First-principles data

formula & system & functional & remark & diffuse scattering fraction 1 - p (0 for specular scattering) & (ρ − ρ$_{bulk}$)·d per surface of a thick film [μΩ cm nm] & per-defect diffuse scattering cross section [Å²] & increase in ρt over the clean surface, normalized to 1 defect per nm² [μΩ cm nm] \\
\hline
bcc Mo(100) surface with one Ru adatom per surface cell & surface area per cell: 159 Å² & r2SCAN + Boltzmann transport & this method missed its lab check; the bare face reconstructs in this cell & 0.749 & 9.59 & 18.3 & 2.34 \\
fcc Cu(111) surface with one O adatom per surface cell & surface area per cell: 89 Å² & LAK + Boltzmann transport & the same calculation in r2SCAN missed its lab check & 0.447 & 5.25 & 21.6 & 2.54 \\